Simulation summary

Crystal & Case & Functional & Remark & E_seg at the most stable site vs. the same site type in bulk CoSi2 (negative if bound) [eV] \\
\hline
interstitial F at the Σ11 (113)[1-10] symmetric tilt grain boundary in fluorite CoSi2 & segregant areal density 1.07 nm^-2 & PBEsol & not checked against measurements & -2.86 \\